Within r2SCAN meta-GGA, Al at the Σ9 symmetric tilt GB in bcc Mo with boundary plane (114) and tilt axis [1-10] (dopant on Mo site, 4.75 dopant atoms/nm²) is found to have a closest Al-Mo approach of 2.58 angstrom, an aluminum solute charge by Bader partitioning of 1.18 e and a segregation-induced normal expansion of the grain boundary, relative to the undecorated boundary of -0.16 angstrom.